r2SCAN meta-GGA gives Li5Nb8O16 (P-3m1) (remark: the magnetic order is undecided) a magnetic moment of 0.04 μB per atom.